Calculations on Tl2NaKI4 (space group P2/m) ([100] axis strained by +3%, remaining dimensions unchanged) with LAK yield a calculated energy band gap of 3.27 eV.

Calculations on HfK2Cl2I4 (space group C2/m) (+1.2% [001] uniaxial strain) with evGW@r2SCAN yield a calculated smallest direct gap of 5.058 eV.